Simulation summary

Compound & Symmetry & Functional & Result \\
\hline
hexagonal Zr$_{3}$NiIr$_{2}$Ga$_{3}$ & P$\bar{6}$2m, No. 189 & DFT (r2SCAN) & quadrupole coupling size (Ni) 15.1 MHz; highest NQR line (Ni) 7.57 MHz; field gradient Vzz (Ga) 4.08 ×10²¹ V/m²; field gradient's asymmetry (Ga) 0.72; quadrupole coupling size (Ga) 16.9 MHz; highest NQR line (Ga) 9.13 MHz \\
monoclinic Co$_{2}$SnAs & P2$_{1}$/c, No. 14 & DFT (r2SCAN) & plasma frequency 0.52 eV; rms Fermi velocity 1.57 ×10⁵ m/s; resistivity times mean free path 346 ×10⁻¹⁶ Ω m²; lowest plasma frequency 0.31 eV; highest plasma frequency 0.74 eV; resistivity times mean free path along best axis 197 ×10⁻¹⁶ Ω m² \\
YCrOTe2 & C2/m & DFT (r2SCAN) & magnetisation 0.34 T; spin polarisation at Fermi level 68 % \\
Ni4SnSe8 & F-43m & DFT (r2SCAN) & nearest neighbours (Ni–Se) 2.39 Å; nearest neighbours (Sn–Se) 2.55 Å \\